Simulation summary

Zn11BeTe2Se10 [P3m1]; r2SCAN; magnetic moment 0.00 μB per atom
monoclinic Ca<sub>2</sub>BiSbO<sub>6</sub> [P2<sub>1</sub>/c]; r2SCAN; magnetic moment 0.00 μB per atom
Ti2NiPt [Pmmn]; r2SCAN (remark: the magnetic order is undecided); magnetic moment 0.00 μB per atom
NiTi4O10 [I41/a]; r2SCAN; magnetic moment 0.00 μB per atom
hexagonal Nb<sub>2</sub>FeAl<sub>3</sub> [P6<sub>3</sub>/mmc]; r2SCAN; magnetic moment 0.00 μB per atom
orthorhombic CsPtCuC<sub>4</sub> [Cmme]; r²SCAN+rVV10; magnetic moment 0.00 μB per atom
Ag8AuTa7F48 [C2/m]; r2SCAN; magnetic moment 0.00 μB per atom
YPu2 [P6/mmm]; r2SCAN; magnetic moment 0.00 μB per atom
monoclinic Li<sub>2</sub>IrGa<sub>6</sub>As<sub>7</sub> [C2]; r²SCAN+rVV10; magnetic moment 0.00 μB per atom
RbTi4TaO2N4 [P63/mmc]; r²SCAN+rVV10; magnetic moment 0.00 μB per atom
trigonal Zr<sub>2</sub>O<sub>3</sub> [P-3m1]; r2SCAN; magnetic moment 0.00 μB per atom
tetragonal Cu<sub>9</sub>Al<sub>7</sub>Te<sub>16</sub> [P-4]; r2SCAN; magnetic moment 0.00 μB per atom
rhombohedral Mg<sub>15</sub>Ti<sub>16</sub>RuO<sub>48</sub> [R3]; r2SCAN; magnetic moment 0.00 μB per atom
trigonal Sb<sub>4</sub>Te [P3m1]; r²SCAN+rVV10; magnetic moment 0.00 μB per atom
SrGa4O7 [C2/c]; HSE06; magnetic moment 0.00 μB per atom
famatinite Ga<sub>3</sub>AlAs<sub>4</sub>; r2SCAN; magnetic moment 0.00 μB per atom
Li2SrCaCuPN4 [P2_1, no. 4]; HSE06; magnetic moment 0.00 μB per atom
Zr3Be2Si2Sb2 [P-3m1]; r2SCAN; magnetic moment 0.00 μB per atom
tetragonal MoMn<sub>7</sub>As<sub>2</sub> [P4mm]; r2SCAN; magnetic moment 0.00 μB per atom
cubic ZrTaC [F-43m]; r2SCAN; magnetic moment 0.00 μB per atom
monoclinic Cr<sub>2</sub>Ge<sub>3</sub>O<sub>12</sub> [P2<sub>1</sub>/c]; r²SCAN+rVV10; magnetic moment 0.00 μB per atom
monoclinic CaAlSiBO<sub>6</sub> [C2]; r2SCAN; magnetic moment 0.00 μB per atom
tetragonal VMo<sub>9</sub>As<sub>8</sub> [P4/m]; PBEsol; magnetic moment 0.00 μB per atom
orthorhombic BiAuO<sub>3</sub> [Pnma]; HSE06+D3; magnetic moment 0.00 μB per atom